DFT results

Within PBEsol on HSE06 bands + spin-orbit coupling, YSc2InN4 (I4/mmm) (-1% uniaxial strain along [110]) (remark: doubtful) is found to have an electron mobility at 300 K (across the stress, on average) of 185.1 cm²/(V s).